Calculated properties

With MACE-MPA-0 (machine-learned potential), we obtain for IrRhNi$_2$Al$_4$ intermetallic [R$\bar{3}$m] a Voigt–Reuss–Hill shear modulus of 59.25 GPa, an aggregate Young's modulus Y (VRH) of 161.0 GPa, a single-crystal elastic constant C11 of 304.9 GPa, a single-crystal elastic constant C12 of 146.1 GPa, a single-crystal elastic constant C13 of 118.2 GPa and a single-crystal elastic constant C33 of 333.3 GPa.